r2SCAN+rVV10 predicts that PuSI (Pmmn) has a quadrupole coupling size (I) of 149 MHz and a highest NQR line (I) of 44.3 MHz.

r2SCAN+rVV10 predicts that C15H10BrFO2S (P-1) has a quadrupole coupling size (Br) of 551 MHz, a highest NQR line (Br) of 276 MHz, a field gradient Vzz (F) of 27.1 ×10²¹ V/m² and a field gradient's asymmetry (F) of 0.17.

r2SCAN predicts that AlRu2P (P4/mmm) has a quadrupole coupling size (Al) of 2.34 MHz, a highest NQR line (Al) of 0.702 MHz, a field gradient Vzz (P) of 0.19 ×10²¹ V/m² and a field gradient's asymmetry (P) of 0.00.

r2SCAN gives HfZrGe (P-62m) a quadrupole coupling size (Zr) of 13.8 MHz and a highest NQR line (Zr) of 3.69 MHz.